Simulation summary

| crystal | symmetry | case | functional | remark | result |
|---|---|---|---|---|---|
| rhombohedral ordered HgS0.25Se0.5Te0.25 | #160 | - | Stillinger-Weber (force field) | - | bulk modulus 51 GPa |
| trigonal NbTi5C6 | #164 | - | optB86b-vdW | - | calculated band gap 0.00 eV |
| tetragonal Cd3SnSe4 | #121 | - | optPBE-vdW | - | mean electron mass 0.32 electron masses |
| CaCu2Al | P63/mmc | on the lattice of BaCu2Al | WC | - | density of states within about 0.2 eV of the Fermi level 0.465 states/eV per atom |
| tetragonal ordered Ba0.5Sr1.5Zn | #99 | +2% strain along [001], no Poisson relaxation | r²SCAN+SOC | - | density of states within about 0.2 eV of the Fermi level 0.825 states/eV per atom; energy relative to the unstrained cell 1.655 meV/atom; uniaxial stress, positive in tension 0.641 GPa |
| tetragonal ordered In0.4Ga0.2Al0.4Sb | #119 | - | PET-MAD-S 1.6 (machine-learned potential) | without LO-TO splitting | top optical phonon 322 cm⁻¹ |
| MgBeCd4Se2Te4 | C2 | - | r2SCAN | - | mean electronic relative permittivity 6.748; long-wavelength refractive index (mean over directions) 2.598 |
| rhombohedral ordered Cd0.2Zn0.8S0.6Te0.4 | #160 | pressure: 1 GPa | HSE12s | without LO-TO splitting | top optical phonon 340 cm⁻¹ |